First-principles data

(11-22)-oriented Sc12C5S7 surface (P-31m, trigonal) by DFT-r2SCAN -> surface energy per unit area 1.41 J/m2
Sc4Te4Se (C2/m), (31-2) surface by r2SCAN+rVV10 -> surface energy per unit area 0.53 J/m2
(10-14)-oriented TlBi3Te2I6 surface (R-3m, rhombohedral) by r2SCAN+rVV10 -> surface energy per unit area 0.23 J/m2
(001)-oriented Zr2MoN2 surface (P4/nmm, tetragonal) by DFT-r2SCAN -> surface energy per unit area 1.51 J/m2
(10-1)-oriented CsTl3Sn4S6 surface (P2_1, monoclinic) by DFT-r2SCAN (remark: perhaps lowered by a distortion) -> surface energy per unit area 0.22 J/m2
(110)-oriented KBaBiUO7 surface (Imma, orthorhombic) by DFT-r2SCAN (remark: may be polar) -> surface energy per unit area 0.88 J/m2
(111)-oriented LiMg2SbP surface (Cmcm, orthorhombic) by DFT (LDA) -> surface energy per unit area 0.59 J/m2
(C2H6)(CH4)(HCl)2(PBrF2) (P1), (10-1) surface by r2SCAN+rVV10 (remark: perhaps lowered by a distortion) -> surface energy per unit area 0.08 J/m2
(221)-oriented L12 zirconium trialuminide surface by DFT-r2SCAN -> surface energy per unit area 1.40 J/m2
Ta5Mo4B2 (Cmmm), (170) surface by DFT-r2SCAN -> surface energy per unit area 3.28 J/m2
(221)-oriented BaTaO3 surface (Pm-3m, cubic) by r2SCAN+rVV10 -> surface energy per unit area 1.59 J/m2
(001)-oriented LaYO2Te surface (I4mm, tetragonal) by DFT-r2SCAN (remark: may be polar) -> surface energy per unit area 1.51 J/m2